DFT results

1. Ni2Al3 in #164, hop of a host Ni atom into an adjacent Ni vacancy, d = 4.01 Å, Δ(x, y, z) = (1, 1, 0) in fractional coordinates: PBEsol (remark: not checked against measurements; the jump passes through an intermediate minimum) migration barrier 2.72 eV
2. Ir in #225, exchange of a solute Pd atom with a neighboring Ir vacancy, d = 2.72 Å, Δ(x, y, z) = (0, 0.5, 0.5) in fractional coordinates: r²SCAN (remark: not checked against measurements) migration barrier 1.57 eV
3. LuSi in #63, hop of a host Si atom into an adjacent Si vacancy, d = 2.47 Å, Δ(x, y, z) = (0, 0.16, -0.5) in fractional coordinates: RPBE (remark: not checked against measurements) migration barrier 0.74 eV
4. Ru in #194, exchange of a solute Ti atom with a neighboring Ru vacancy, d = 2.7 Å, Δ(x, y, z) = (1, 1, 0) in fractional coordinates: RPBE (remark: not checked against measurements) migration barrier 0.96 eV
5. W in #229, exchange of a solute Pt atom with a neighboring W vacancy, d = 2.74 Å, Δ(x, y, z) = (0.5, 0.5, 0.5) in fractional coordinates: PBEsol (remark: not checked against measurements) migration barrier 0.88 eV
6. Al8Mo3 in C2/m, jump of one host Al atom into a neighboring Al vacancy, 2.69 Å jump with fractional vector 0.04, -0.5, -0.19, from the 4i Al site whose nearest neighbor is Al at 2.65 Å to the 4i Al site whose nearest neighbor is Al at 2.68 Å, cell with β = 101°: r²SCAN (remark: not checked against measurements) migration barrier 0.56 eV, reverse migration barrier 0.71 eV
7. Mo in Im-3m, jump of one solute Hf atom into a neighboring Mo vacancy, 2.73 Å jump with fractional vector 0.5, 0.5, 0.5: PBEsol (remark: not checked against measurements) migration barrier 0.96 eV
8. Au in #225, exchange of a solute Ru atom with a neighboring Au vacancy, d = 2.92 Å, Δ(x, y, z) = (0, 0.5, 0.5) in fractional coordinates: RPBE (remark: not checked against measurements; sensitive to the k-points; not relaxed in its magnetic state; may depend on the cell's size) migration barrier 0.94 eV
9. Ta in #229, exchange of a solute Mo atom with a neighboring Ta vacancy, d = 2.86 Å, Δ(x, y, z) = (0.5, 0.5, 0.5) in fractional coordinates: r²SCAN (remark: not checked against measurements) migration barrier 0.93 eV
10. PtAl2 in #225, hop of a host Al atom into an adjacent Al vacancy, d = 2.95 Å, Δ(x, y, z) = (0, 0, 0.5) in fractional coordinates: PBEsol (remark: not checked against measurements) migration barrier 0.97 eV
11. Al5W in #182, hop of a host Al atom into an adjacent Al vacancy, Al(2b) → Al(6g), jump distance 2.75 Å, fractional vector (0.34, 0.34, 0.25): PBEsol (remark: not checked against measurements) migration barrier 0.75 eV, reverse migration barrier 0.50 eV
12. TaSi2 in #180, hop of a host Si atom into an adjacent Si vacancy, d = 2.62 Å, Δ(x, y, z) = (0.32, 0.63, 0) in fractional coordinates: r²SCAN (remark: not checked against measurements) migration barrier 0.68 eV